First-principles data

## lithium copper nickel oxide Li₂CuNi₂O₅ [Cm, #8]
r2SCAN meta-GGA results
cell volume per atom: 8.4 Å3/atom

## mercury sulfide Hg₂S [P3₁21, #152]
HSE06+D3 results
cell volume per atom: 24.4 Å3/atom